Calculated properties

B3LYP-D4/C-PCM with 12 explicit outer waters predicts that aqueous [TiO(C3H4O3)(OH)2]²⁻ (trigonal bipyramidal, singlet, ligand bound by 1 alcohol O and 1 carboxyl O; ligand, in any protonation state: L-lactate) has a mean bond length from Ti to the ligand's alcohol O of 1.948 Å, a mean bond length from Ti to the ligand's carboxyl O of 2.147 Å, a mean bond length from Ti to oxo of 1.697 Å, a mean bond length from Ti to hydroxide of 1.927 Å, a number of hydrogen bonds donated to the outer waters of 1 and a number of hydrogen bonds accepted from the outer waters of 8.